formula  symmetry  case  theory  remark  result
Sr2RuPdZn  Imm2  -  DFT (PBEsol)  -  N(E) within ~0.2 eV of E<sub>F</sub> 0.614 states/eV per atom
Hf<sub>2</sub>Ge  I4/mcm, #140  -  r2SCAN+SOC  -  N(E) within ~0.2 eV of E<sub>F</sub> 0.368 states/eV per atom
Rh2PbAs  Pmc21  on the lattice of Rh2GeAs  TM  -  N(E) within ~0.2 eV of E<sub>F</sub> 0.229 states/eV per atom
Ti2Co2Ag  P4/mbm  -  r2SCAN+rVV10  -  N(E) within ~0.2 eV of E<sub>F</sub> 0.599 states/eV per atom
La<sub>2</sub>Pt<sub>5</sub>Si<sub>2</sub>  P4/mmm, #123  lattice fixed to that of Y<sub>2</sub>Pt<sub>5</sub>Si<sub>2</sub>  DFT (PBEsol)  doubtful  N(E) within ~0.2 eV of E<sub>F</sub> 0.504 states/eV per atom
Rh5Cu2  Immm  +2.4% uniaxial strain along [001], other dimensions held  DFT (PBEsol)  doubtful: the average over energy may be far from the value at the Fermi level itself, and can even change the other way  N(E) within ~0.2 eV of E<sub>F</sub> 1.326 states/eV per atom
PtCuAl2  Cmme  -  DFT (r2SCAN)  -  N(E) within ~0.2 eV of E<sub>F</sub> 0.199 states/eV per atom
NpMn<sub>2</sub>Ge<sub>2</sub>  I4/mmm, #139  -  DFT (LDA)  not the ground state  N(E) within ~0.2 eV of E<sub>F</sub> 2.028 states/eV per atom; spin polarization P close to the Fermi level 73.93 %; maximum atom-resolved spin moment 3.249 μB
Sc<sub>5</sub>GeTe<sub>4</sub>  I4/m, #87  -  DFT (r2SCAN)  -  N(E) within ~0.2 eV of E<sub>F</sub> 0.612 states/eV per atom
tetragonal Fe2NNiPt  P4/mmm, no. 123  -  v2-sregTM  -  N(E) within ~0.2 eV of E<sub>F</sub> 0.673 states/eV per atom; spin polarization P close to the Fermi level -67.17 %; maximum atom-resolved spin moment 2.683 μB
CuZnGa<sub>2</sub>  Cmcm, #63  biaxially strained by -1% in the (010) plane  DFT (r2SCAN)  -  N(E) within ~0.2 eV of E<sub>F</sub> 0.231 states/eV per atom; energy relative to the unstrained structure 1.756 meV atom⁻¹; average in-plane stress (σ<sub>xx</sub> + σ<sub>yy</sub>)/2 (tensile > 0) -1.819 GPa
Ti<sub>2</sub>Tl<sub>3</sub>  Fdd2, #43  -  DFT (PBEsol)  -  N(E) within ~0.2 eV of E<sub>F</sub> 0.715 states/eV per atom
V<sub>2</sub>Cu<sub>3</sub>Ni<sub>3</sub>  Pmmm, #47  +3.6% strain along [010], no Poisson relaxation  TASK  -  N(E) within ~0.2 eV of E<sub>F</sub> 1.019 states/eV per atom; spin polarization P close to the Fermi level 89.55 %; maximum atom-resolved spin moment 2.200 μB
Fe<sub>5</sub>Pt<sub>4</sub>Ni  Pmmm, #47  -  r2SCAN+rVV10  -  N(E) within ~0.2 eV of E<sub>F</sub> 0.590 states/eV per atom; spin polarization P close to the Fermi level -54.89 %; maximum atom-resolved spin moment 3.282 μB; orbital contribution to the magnetic moment of the most magnetic element 0.065 μB
Ba<sub>2</sub>Pt<sub>2</sub>Au<sub>2</sub>BiAsSb<sub>2</sub>  Pm, #6  -  SOGGA11  -  N(E) within ~0.2 eV of E<sub>F</sub> 0.327 states/eV per atom
Sn<sub>3</sub>Te<sub>4</sub>  R-3m, #166  ε<sub>biax</sub> = +1.5% in the (0001) plane, all other strains zero  r2SCAN+rVV10  -  N(E) within ~0.2 eV of E<sub>F</sub> 0.203 states/eV per atom; energy relative to the unstrained structure 4.324 meV atom⁻¹; average in-plane stress (σ<sub>xx</sub> + σ<sub>yy</sub>)/2 (tensile > 0) 1.385 GPa
Ti<sub>2</sub>Sn  P6<sub>3</sub>/mmc, #194  +3% strain along [11-20], no Poisson relaxation  r2SCAN+rVV10  -  N(E) within ~0.2 eV of E<sub>F</sub> 0.507 states/eV per atom; energy relative to the unstrained structure 11.13 meV atom⁻¹; stress along the uniaxial loading direction (positive for tension) 6.399 GPa
Nb<sub>2</sub>CoRu<sub>3</sub>  Cmmm, #65  -  DFT (LDA)  -  N(E) within ~0.2 eV of E<sub>F</sub> 0.948 states/eV per atom
LuBi  Pm-3m  -  DFT (r2SCAN)  -  N(E) within ~0.2 eV of E<sub>F</sub> 0.668 states/eV per atom
Zr<sub>2</sub>Fe<sub>3</sub>Ni  R-3m, #166  -  r2SCAN+rVV10  not the ground state  N(E) within ~0.2 eV of E<sub>F</sub> 1.088 states/eV per atom; spin polarization P close to the Fermi level -40.70 %; maximum atom-resolved spin moment 2.460 μB
Zr<sub>3</sub>PdNiCuAl<sub>3</sub>  P-6, #174  biaxially strained by -0.75% in the (11-20) plane  WC  -  N(E) within ~0.2 eV of E<sub>F</sub> 0.606 states/eV per atom
Ag<sub>2</sub>Ni<sub>5</sub>  I4/mmm, #139  -  r2SCAN+rVV10  -  N(E) within ~0.2 eV of E<sub>F</sub> 0.996 states/eV per atom; spin polarization P close to the Fermi level -70.45 %; maximum atom-resolved spin moment 0.803 μB
SnGeTe<sub>3</sub>  P-31m, #162  ε<sub>biax</sub> = -3% in the (0001) plane, all other strains zero  LDA+SOC  -  N(E) within ~0.2 eV of E<sub>F</sub> 0.337 states/eV per atom
Cu<sub>4</sub>PtAl<sub>5</sub>  P4/mmm, #123  -  DFT (r2SCAN)  -  N(E) within ~0.2 eV of E<sub>F</sub> 0.231 states/eV per atom